First-principles data

Sn5Y2 [#59] was studied in r2SCAN, where its percent change of axes for 1 percent of volume (a) equals 0.28, its percent change of axes for 1 percent of volume (b) equals 0.27 and its percent change of axes for 1 percent of volume (c) equals 0.45. Within r²SCAN+rVV10, ordered MgTe0.2Se0.8 [#119] is found to have a percent change of axes for 1 percent of volume (a) of 0.32 and a percent change of axes for 1 percent of volume (c) of 0.36. Bi2CuO4 [#130] was studied in r2SCAN, where its percent change of axes for 1 percent of volume (a) equals 0.33 and its percent change of axes for 1 percent of volume (c) equals 0.35. horváthite-(Y) (CF2NaO3Y) was studied in r2SCAN, where its percent change of axes for 1 percent of volume (a) equals 0.19, its percent change of axes for 1 percent of volume (b) equals 0.43 and its percent change of axes for 1 percent of volume (c) equals 0.39. Within r2SCAN, orthorhombic Ag2O4S [#70] is found to have a percent change of axes for 1 percent of volume (a) of 0.40, a percent change of axes for 1 percent of volume (b) of 0.65 and a percent change of axes for 1 percent of volume (c) of -0.05. BaMo2O14P4 [#15] was studied in r²SCAN+U, where its percent change of axes for 1 percent of volume (a) equals 0.17, its percent change of axes for 1 percent of volume (b) equals 0.41 and its percent change of axes for 1 percent of volume (c) equals 0.46. Ba3Cl3F6In [#176] was studied in r2SCAN, where its percent change of axes for 1 percent of volume (a) equals 0.37 and its percent change of axes for 1 percent of volume (c) equals 0.26. Within r2SCAN, hexagonal OZr is found to have a percent change of axes for 1 percent of volume (a) of 0.37 and a percent change of axes for 1 percent of volume (c) of 0.27. As2S2Se [#14] was studied in r²SCAN+rVV10, where its percent change of axes for 1 percent of volume (a) equals 0.72, its percent change of axes for 1 percent of volume (b) equals 0.29 and its percent change of axes for 1 percent of volume (c) equals -0.02. Fe5O7 [#8] was studied in r²SCAN+U, where its percent change of axes for 1 percent of volume (a) equals 0.30, its percent change of axes for 1 percent of volume (b) equals 0.30 and its percent change of axes for 1 percent of volume (c) equals 0.41. Within r2SCAN, L10-ordered GaMn is found to have a percent change of axes for 1 percent of volume (a) of 0.31 and a percent change of axes for 1 percent of volume (c) of 0.38. Within r²SCAN+rVV10, Cr3MnSe8 [#166] is found to have a percent change of axes for 1 percent of volume (a) of 0.19 and a percent change of axes for 1 percent of volume (c) of 0.61. Within r2SCAN, GeMn2 [#194] is found to have a percent change of axes for 1 percent of volume (a) of 0.30 and a percent change of axes for 1 percent of volume (c) of 0.40. CoO10P2V2 [#14] was studied in r²SCAN+U, where its percent change of axes for 1 percent of volume (a) equals 0.13, its percent change of axes for 1 percent of volume (b) equals 0.41 and its percent change of axes for 1 percent of volume (c) equals 0.52. Co6Nb7 [#166] was studied in r2SCAN, where its percent change of axes for 1 percent of volume (a) equals 0.32 and its percent change of axes for 1 percent of volume (c) equals 0.37. IrSnY [#62] was studied in r2SCAN, where its percent change of axes for 1 percent of volume (a) equals 0.53, its percent change of axes for 1 percent of volume (b) equals 0.27 and its percent change of axes for 1 percent of volume (c) equals 0.20.